r2SCAN+rVV10 and r2SCAN run on NaLuCl4 in Pbcn finished: electron Fröhlich parameter α_e = 7.84
r2SCAN run on orthorhombic potassium praseodymium fluoride KPrF4 in No. 62 finished: electron Fröhlich parameter α_e = 5.07, electron polaron binding energy = 260 meV
r2SCAN run on LuTa7O19 in P-6c2 finished: electron Fröhlich parameter α_e = 5.04, electron polaron binding energy = 429 meV
r2SCAN+rVV10 and r2SCAN run on trigonal ordered Mg0.8Cd0.2Te in No. 156 finished: electron Fröhlich parameter α_e = 0.611, electron polaron binding energy = 19 meV, effective mass of the electron polaron = 0.26 mₑ